compound	symmetry	functional	result
NaLiSc2Te4 (sodium lithium scandium telluride)	P4/mmm	GGA-PBE	Hill shear modulus 25.30 GPa; Hill-averaged Young's modulus 64.08 GPa; elastic constant C11 88.45 GPa; elastic constant C12 16.68 GPa; elastic constant C13 21.04 GPa; elastic constant C33 122.9 GPa
Pt3Ni3Si2 (platinum nickel silicide)	Pmmm	PET-OMat-S (machine-learned potential)	Hill shear modulus 83.50 GPa; Hill-averaged Young's modulus 222.4 GPa